Calculated properties

Crystal; System; Functional; Remark; Result
amorphous Ta2O5; reaction Ta-O + H2S → Ta-SH + H-O of one molecule with one Ta-O bond, at one 2.02 Å bond picked as typical, with the attacked Ta bonded to 6 O, and the leaving O to 2 Ta at an angle of 167° to the bond; rev-vdW-DF2 on r2SCAN+rVV10 geometries; "barely checked against measurements; a learned potential made the glass; probably about 0.2 eV too low, to judge by coupled cluster on molecules; the search is unsure in glasses with a metal; the attacked bond doesn't fully break"; transition-state energy (relative to the free gas and the empty glass) 2.51 eV
hydrogenated amorphous silicon-carbon alloy (a-SiC:H) with 42 at.% H (model composition Si40C44H60); reaction Si-H + H2S → Si-SH + H2 of one molecule with one Si-H bond, r(Si–H) = 1.5 Å, one bond selected for low ETS, attacked Si CN = 1 (H) + 3 (C), leaving H CN = 1 (Si); PBE0-D3(BJ) on r2SCAN+rVV10 geometries; "barely checked against measurements; the glass is a bond-switching model; probably about 0.2 eV too low, to judge by coupled cluster on molecules"; "transition-state energy (relative to the free gas and the empty glass) 1.47 eV; activation barrier (from the molecule's lowest state beside the bond) 1.62 eV"
Si(111) with one H bonded to every outermost Si atom; "etch step (*Si)2SiI2 + I(g) → (*Si)SiI3 + *Si• (I• breaking the Si-Si back bond; once the site has reacted with 1 HI), surface area of 1.15 nm² per cell"; rev-vdW-DF2//r2SCAN+rVV10; "r2SCAN+rVV10 missed its lab check on barriers; a barrierless path may exist; a lower path may exist; its electronic state is in doubt; semilocal DFT tends to lower or remove radicals' barriers; the path was followed in a higher electronic state; without the halogen atom's spin-orbit coupling"; transition-state energy (relative to the separated reactants) -0.16 eV
Si28B6P4O75 glass (a borophosphosilicate with Si, B and P in the atomic proportions 14:3:2); reaction Si-O + CH3OH → Si-OCH3 + H-O of one molecule with one Si-O bond, r(Si–O) = 1.66 Å, θ(Si–O–P) = 123°, one bond selected for low ETS, attacked Si CN = 4 (O), leaving O CN = 1 (P) + 1 (Si); r2SCAN+rVV10; "barely checked against measurements; the glass is a bond-switching model; other bonds change too; probably about 0.2 eV too low, to judge by coupled cluster on molecules; includes a lasting rearrangement of the glass; a higher saddle may lie on the way"; transition-state energy (relative to the free gas and the empty glass) 0.02 eV
amorphous La2Hf2O7; reaction Hf-O + NH3 → Hf-NH2 + H-O of one molecule with one Hf-O bond, at one 2.02 Å bond picked as typical, with the attacked Hf bonded to 6 O, and the leaving O to 2 Hf and 1 La at angles of 104° and 138° to the bond; r2SCAN on r2SCAN+rVV10 geometries; "barely checked against measurements; a learned potential made the glass; other bonds change too; probably about 0.2 eV too low, to judge by coupled cluster on molecules; the search is unsure in glasses with a metal; the attacked bond doesn't fully break"; transition-state energy (relative to the free gas and the empty glass) 2.53 eV
hydrogenated amorphous carbon (a-C:H) with 36% H (modelled as C96H54); reaction C=C + NH3 → C(NH2)-CH of one molecule with one C=C bond, lowest found in a search over such bonds; r2SCAN on r2SCAN+rVV10 geometries; "barely checked against measurements; the glass is a bond-switching model; probably about 0.2 eV too low, to judge by coupled cluster on molecules"; transition-state energy (relative to the free gas and the empty glass) 1.90 eV
amorphous phase of As2Se3; reaction As-As + HF → As-F + H-As of one molecule with one As-As bond, at one typical 2.51 Å bond, attacked As bonded to 2 Se and 1 As, leaving As bonded to 2 Se and 1 As at 94° and 101° to the bond; PBE0-D3(BJ) on r2SCAN+rVV10 geometries; "barely checked against measurements; a learned potential made the glass; probably about 0.2 eV too low, to judge by coupled cluster on molecules; the highest of 3 saddles; a higher saddle may lie on the way"; "transition-state energy (relative to the free gas and the empty glass) 1.68 eV; activation barrier (from the molecule's lowest state beside the bond) 1.87 eV"
Si0.5Ge0.5(100)-(2×1), with one Cl on each dimer atom; etch step (*Ge)(*Si)(*SiCl)GeCl + Cl(g) → (*Ge)(*SiCl)GeCl2 + *Si• (Cl• breaking the Ge-Si back bond, from the Ge side), at a site where one Ge atom starts bonded to Cl at 2.16, Si at 2.41, Si at 2.47, Ge at 2.44 Å, 1.22 nm² cell; RPBE//r2SCAN+rVV10; "r2SCAN+rVV10 missed its lab check on barriers; its electronic state is in doubt; one random arrangement of the alloy; other bonds change too; semilocal DFT tends to lower or remove radicals' barriers; the saddle may be that of another motion; without the halogen atom's spin-orbit coupling"; transition-state energy (relative to the separated reactants) 0.19 eV
amorphous SiO2 network averaging 1/6 OH group per Si atom (model stoichiometry Si36O75H6); reaction Si-O + HBr → Si-Br + H-O of one molecule with one Si-O bond, single reaction site picked for a low TS: breaking bond 1.64 Å, first shell of attacked Si 4 O, first shell of leaving O 2 Si, angle at leaving atom 125°; PBE0-D3(BJ) on r2SCAN+rVV10 geometries; "barely checked against measurements; the glass is a bond-switching model; probably about 0.2 eV too low, to judge by coupled cluster on molecules; the highest of 2 saddles; a higher saddle may lie on the way"; "transition-state energy (relative to the free gas and the empty glass) 0.60 eV; activation barrier (from the molecule's lowest state beside the bond) 1.11 eV"
organosilicate glass (SiCOH) with one methyl group to three Si (modelled as Si30C10O55H30); reaction Si-O + H2S → Si-SH + H-O of one molecule with one Si-O bond, at one 1.62 Å bond picked for a low transition state, with the attacked Si bonded to 4 O, and the leaving O to 2 Si at an angle of 122° to the bond; r2SCAN on r2SCAN+rVV10 geometries; "barely checked against measurements; the glass is a bond-switching model; probably about 0.2 eV too low, to judge by coupled cluster on molecules"; "transition-state energy (relative to the free gas and the empty glass) 1.43 eV; activation barrier (from the molecule's lowest state beside the bond) 1.65 eV"
amorphous phase of CaMgSi2O6; reaction Ca-O + H2 → Ca-H + H-O of one molecule with one Ca-O bond, lowest value found among bonds of this type; r2SCAN on r2SCAN+rVV10 geometries; "barely checked against measurements; a learned potential made the glass; probably about 0.2 eV too low, to judge by coupled cluster on molecules; the search is unsure in glasses with a metal; the attacked bond doesn't fully break"; transition-state energy (relative to the free gas and the empty glass) 1.01 eV
amorphous GeSe; reaction Ge-Ge + CH3OH → Ge-OCH3 + H-Ge of one molecule with one Ge-Ge bond, at one 2.47 Å bond picked as typical, with the attacked Ge bonded to 2 Se and 2 Ge, and the leaving Ge to 2 Se and 2 Ge at angles of 91°, 102° and 151° to the bond; rev-vdW-DF2 on r2SCAN+rVV10 geometries; "barely checked against measurements; a learned potential made the glass; probably about 0.2 eV too low, to judge by coupled cluster on molecules"; "transition-state energy (relative to the free gas and the empty glass) 2.02 eV; activation barrier (from the molecule's lowest state beside the bond) 2.73 eV"
porous organosilica glass (SiCOH) with Me/Si = 2/3 (simulation cell: Si27C18O45H54); reaction Si-CH3 + HBr → Si-Br + CH4 of one molecule with one Si-CH3 bond, arithmetic mean across 3 typical bonds; PBE0-D3(BJ) on r2SCAN+rVV10 geometries; "barely checked against measurements; the glass is a bond-switching model; probably about 0.2 eV too low, to judge by coupled cluster on molecules"; "transition-state energy (relative to the free gas and the empty glass) 1.57 eV; activation barrier (from the molecule's lowest state beside the bond) 1.96 eV"
Ge(110) with one H bonded to every outermost Ge atom; etch step (*Ge)(*GeH)2GeI + I(g) → (*GeH)2GeI2 + *Ge• (I• breaking the Ge-Ge back bond), surface area of 1.36 nm² per cell; HSE06-D3(BJ)//r2SCAN+rVV10; "this method missed its lab check on barriers; its electronic state is in doubt; semilocal DFT tends to lower or remove radicals' barriers; without the halogen atom's spin-orbit coupling"; transition-state energy (relative to the separated reactants) -0.09 eV
(101) face of α-cristobalite (SiO2) bearing 4.9 single silanols (≡Si–OH) per square nanometre; "reaction O-SiH(NMe2)2* + OH → O-SiH(NMe2)(OH)* + NMe2 (ligand's substitution by a radical; following O-H* + SiH(NMe2)3 → O-SiH(NMe2)2* + HNMe2; the grafted Si is bonded to one O of the surface), in-plane supercell area of 1.63 nm²"; RPBE//r2SCAN+rVV10; "not checked against measurements; a higher saddle may lie on the way"; "transition-state energy (relative to the separated reactants) -1.28 eV; reverse barrier (from the adsorbed products) 0.74 eV; overall barrier (largest rise from any state to a later one, desorption included) 0.24 eV"
amorphous InGaZnO4; reaction Zn-O + H2 → Zn-H + H-O of one molecule with one Zn-O bond, lowest found in a search over such bonds; PBE0-D3(BJ) on r2SCAN+rVV10 geometries; "barely checked against measurements; a learned potential made the glass; probably about 0.2 eV too low, to judge by coupled cluster on molecules; the search is unsure in glasses with a metal; reducing the cations instead may be far more favourable"; transition-state energy (relative to the free gas and the empty glass) 0.90 eV
P-doped silica glass (PSG, atomic P/Si = 1/8, Si32P4O74 supercell); reaction P=O + HCl → P(Cl)-OH of one molecule with one P=O bond, at one 1.45 Å bond chosen for a low-energy saddle point, where the P under attack has 4 O neighbours and the O of the double bond has 1 P; r2SCAN+rVV10; "barely checked against measurements; the glass is a bond-switching model; probably about 0.2 eV too low, to judge by coupled cluster on molecules; the highest of 2 saddles"; "transition-state energy (relative to the free gas and the empty glass) 0.71 eV; activation barrier (from the molecule's lowest state beside the bond) 1.10 eV"
amorphous SiCN:H with a hydrogen content of 21 at.% (simulation cell Si46N32C26H28); reaction Si-H + H2 → Si-H + H2 of one molecule with one Si-H bond, local environment of one typical 1.49 Å bond: 1 H, 2 N and 1 C around the attacked Si, 1 Si on the leaving H; rev-vdW-DF2 on r2SCAN+rVV10 geometries; "barely checked against measurements; the glass is a bond-switching model; other bonds change too; this glass's gap and easiest reactions may be those of defects; probably about 0.2 eV too low, to judge by coupled cluster on molecules"; "transition-state energy (relative to the free gas and the empty glass) 2.50 eV; activation barrier (from the molecule's lowest state beside the bond) 2.67 eV"
borosilicate glass with four B to 15 Si (modelled as Si30B8O72); reaction Si-O + NH3 → Si-NH2 + H-O of one molecule with one Si-O bond, at one 1.61 Å bond picked as typical, with the attacked Si bonded to 4 O, and the leaving O to 2 Si at an angle of 148° to the bond; PBE0-D3(BJ) on r2SCAN+rVV10 geometries; "barely checked against measurements; the glass is a bond-switching model; probably about 0.2 eV too low, to judge by coupled cluster on molecules"; "transition-state energy (relative to the free gas and the empty glass) 1.53 eV; activation barrier (from the molecule's lowest state beside the bond) 1.95 eV"
hydroxylated anatase TiO2(001), with 4.7 terminal OH per nm²; reaction O-H* + TiBr4 → O-TiBr3* + HBr (first ligand exchange), 1.28 nm² cell; rev-vdW-DF2//r2SCAN+rVV10; "r2SCAN+rVV10 missed its lab check on barriers; a lower path may exist"; "transition-state energy (relative to the separated reactants) 0.16 eV; reverse barrier (from an intermediate) 0.19 eV"
amorphous Si3N4 with 4.3 F and 4.3 NH per nm²; "etch step (*N)2SiF2 + Cl(g) → (*N)SiClF2 + *N• (Cl• breaking the Si-N back bond, from the Si side; once the site has reacted with 1 HF), site with one Si atom initially bonded to two F (1.58, 1.58 Å) and two N (1.73, 1.74 Å), 1.16 nm² surface cell"; HSE06-D3(BJ)//r2SCAN+rVV10; "this method missed its lab check on barriers; a barrierless path may exist; a higher saddle may lie on the way; a lower path may exist; any barrier to the etchant's arrival is left out; its edge-sharing tetrahedra may be unusually reactive; one patch of a glass that a learned potential made; one site of one small amorphous model; semilocal DFT tends to lower or remove radicals' barriers; the saddle covers only a later part of the step; the surface is metastable, as it has a lower form; without the halogen atom's spin-orbit coupling"; transition-state energy (relative to the separated reactants) 0.10 eV
amorphous Al3O3N; reaction Al-N + NH3 → Al-NH2 + H-N of one molecule with one Al-N bond, at one 1.92 Å bond picked as typical, with the attacked Al bonded to 2 O and 2 N, and the leaving N to 4 Al at angles of 100°, 101° and 113° to the bond; r2SCAN+rVV10; "barely checked against measurements; a learned potential made the glass; other bonds change too; probably about 0.2 eV too low, to judge by coupled cluster on molecules; the search is unsure in glasses with a metal; includes a lasting rearrangement of the glass"; transition-state energy (relative to the free gas and the empty glass) 3.43 eV
amorphous phase of Ta3N5; reaction Ta-N + NH3 → Ta-NH2 + H-N of one molecule with one Ta-N bond, lowest value found among bonds of this type; r2SCAN on r2SCAN+rVV10 geometries; "barely checked against measurements; a learned potential made the glass; probably about 0.2 eV too low, to judge by coupled cluster on molecules; the search is unsure in glasses with a metal; the molecule may have easier ways to react; the attacked bond doesn't fully break"; transition-state energy (relative to the free gas and the empty glass) 0.73 eV
OSG (SiCOH) with one methyl group per Si atom (modeled as Si22C22O33H66); reaction Si-O + CH3OH → Si-OCH3 + H-O of one molecule with one Si-O bond, for one representative 1.62 Å Si–O bond, attacked Si coordinated by 3 O and 1 C, leaving O by 2 Si, Si–O–Si angle 132°; r2SCAN on r2SCAN+rVV10 geometries; "barely checked against measurements; the glass is a bond-switching model; probably about 0.2 eV too low, to judge by coupled cluster on molecules"; "transition-state energy (relative to the free gas and the empty glass) 1.82 eV; activation barrier (from the molecule's lowest state beside the bond) 2.07 eV"
hydroxyl-covered β-Ga2O3(010) surface bearing 5.8 terminal and 5.8 bridging OH groups nm⁻²; "reaction O-GaEt2* + O3 → O-GaEt(CH2CH2-OOOH)* (oxidant's insertion; following O-H* + GaEt3 → O-GaEt2* + C2H6; the grafted Ga is bonded to one O and one OH of the surface), A = 1.37 nm² per surface cell"; rev-vdW-DF2//r2SCAN+rVV10; "not checked against measurements; a higher saddle may lie on the way; a lower path may exist; one determinant describes ozone poorly"; "transition-state energy (relative to the separated reactants) -0.13 eV; reverse barrier 1.79 eV"
amorphous phase of GeS2; reaction S-S + HCl → S-Cl + H-S of one molecule with one S-S bond, arithmetic mean across 2 typical bonds; r2SCAN on r2SCAN+rVV10 geometries; "barely checked against measurements; a learned potential made the glass; probably about 0.2 eV too low, to judge by coupled cluster on molecules; many such bonds gave no path; the molecule may have easier ways to react"; "transition-state energy (relative to the free gas and the empty glass) 1.71 eV; activation barrier (from the molecule's lowest state beside the bond) 1.72 eV"
amorphous phase of Si2N2O; reaction Si-O + CH3OH → Si-OCH3 + H-O of one molecule with one Si-O bond, for one representative 1.61 Å Si–O bond, attacked Si coordinated by 3 O and 1 N, leaving O by 2 Si, Si–O–Si angle 114°; r2SCAN on r2SCAN+rVV10 geometries; "barely checked against measurements; a learned potential made the glass; probably about 0.2 eV too low, to judge by coupled cluster on molecules; the attacked bond doesn't fully break"; "transition-state energy (relative to the free gas and the empty glass) 4.06 eV; activation barrier (from the molecule's lowest state beside the bond) 2.07 eV"
fluorosilicate glass (SiOF) with 7% F (modelled as Si36F8O68); reaction Si-F + H2S → Si-SH + HF of one molecule with one Si-F bond, at one 1.58 Å bond picked for a low transition state and for a low product, with the attacked Si bonded to 1 F and 3 O, and the leaving F to 1 Si; r2SCAN+rVV10; "barely checked against measurements; the glass is a bond-switching model; probably about 0.2 eV too low, to judge by coupled cluster on molecules"; "transition-state energy (relative to the free gas and the empty glass) 1.46 eV; activation barrier (from the molecule's lowest state beside the bond) 1.86 eV"
hydroxylated bixbyite Y2O3(111) with 3.1×10¹⁴ cm⁻² bridging OH groups; reaction O-H* + WF6 → O-WF5* + HF (first ligand exchange), A = 1.94 nm² per surface cell; ωB97M-V//r2SCAN+rVV10; "r2SCAN+rVV10 missed its lab check on barriers; a higher saddle may lie on the way; other bonds change too"; "transition-state energy (relative to the separated reactants) -1.57 eV; reverse barrier (from the adsorbed products) 1.71 eV"
amorphous phase of Zr2Al2O7; reaction Zr-O + H2 → Zr-H + H-O of one molecule with one Zr-O bond, arithmetic mean across 3 typical bonds; r2SCAN+rVV10; "barely checked against measurements; a learned potential made the glass; probably about 0.2 eV too low, to judge by coupled cluster on molecules; the search is unsure in glasses with a metal; at some sites the attacked bond doesn't fully break; at some sites a higher saddle may lie on the way"; transition-state energy (relative to the free gas and the empty glass) 2.38 eV
amorphous hydrogenated silicon-rich nitride (SiN:H) with 13 atomic percent hydrogen (simulation cell Si52N56H16); reaction Si-N + HCl → Si-Cl + H-N of one molecule with one Si-N bond, arithmetic mean across 3 typical bonds; r2SCAN+rVV10; "barely checked against measurements; the glass is a bond-switching model; probably about 0.2 eV too low, to judge by coupled cluster on molecules; many such bonds gave no path; at some sites the attacked bond doesn't fully break; at some sites a higher saddle may lie on the way"; "transition-state energy (relative to the free gas and the empty glass) 1.79 eV; activation barrier (from the molecule's lowest state beside the bond) 1.58 eV"
amorphous Zn2SiO4; reaction Si-O + NH3 → Si-NH2 + H-O of one molecule with one Si-O bond, at one 1.64 Å bond picked as typical, with the attacked Si bonded to 4 O, and the leaving O to 1 Si and 2 Zn at angles of 121° and 125° to the bond; PBE0-D3(BJ) on r2SCAN+rVV10 geometries; "barely checked against measurements; a learned potential made the glass; other bonds change too; probably about 0.2 eV too low, to judge by coupled cluster on molecules; the search is unsure in glasses with a metal; the highest of 2 saddles; a higher saddle may lie on the way"; transition-state energy (relative to the free gas and the empty glass) 2.13 eV